compound & space group & system & theory & result \\
\hline
stannite Cu2CdSiTe4 & No. 121 & Fe replacing Cu (FeCu), 1 in 8 & DFT (r2SCAN) & lattice constant a 6.157 Å; lattice constant c 11.88 Å; mean distance from the doped site to its 4 nearest neighbours 2.599 Å; change in volume per atom 0.416 % \\
K2Li3Br5 & C2/m & - & DFT-PBEsol & lattice constant a 14.30 Å; lattice constant b 4.181 Å; lattice constant c 10.02 Å \\
NbW2Mo8 & C2/m & - & DFT (r2SCAN) & lattice constant a 13.05 Å; lattice constant b 4.475 Å; lattice constant c 6.897 Å; density 11.68 g/cm³; mean distance to the nearest neighbour 2.720 Å; β of the conventional cell 120.0 ° \\
Rh3Ge2 & No. 164 & - & DFT (r2SCAN) & lattice constant a 4.072 Å; lattice constant c 5.217 Å \\
Co2Pt3Cu & P4/mmm & - & DFT (r2SCAN) & lattice constant a 2.704 Å; lattice constant c 10.98 Å; density 15.86 g/cm³; mean distance to the nearest neighbour 2.632 Å; shortest distance between two atoms 2.618 Å \\
Cs2AgAuCl2Br4 & No. 139 & - & hybrid DFT (HSE06) & lattice constant a 7.776 Å; lattice constant c 11.56 Å; density 4.566 g/cm³; mean distance to the nearest neighbour 2.724 Å; shortest distance between two atoms 2.376 Å \\
Rh3Te8 & R-3 & P substituting for Te (4-fold site), 1 in 24 & DFT (r2SCAN) & lattice constant a 9.167 Å; lattice constant c 11.11 Å; mean distance from the doped site to its 4 nearest neighbours 2.550 Å; change in volume per atom -2.057 % \\
FeNi14Si & No. 123 & - & DFT (r2SCAN) & lattice constant a 4.939 Å; lattice constant c 6.936 Å \\